Calculated properties

## Sn3GeO8 (Cmmm)
rigid-ion Morse (force field) results
lowest Γ-point phonon frequency excluding acoustic modes (imaginary reported as negative): 166.9 cm⁻¹